Computed values

We ran PBEsol on orthorhombic NbCu₃Se₂S₂ [Cmm2] and found that its hole conductivity effective mass (directional harmonic mean) is 0.608 m_0.
When GdYO3 [P3m1] is calculated with LDA, the net magnetic moment μ is 1.40 Bohr magnetons per atom.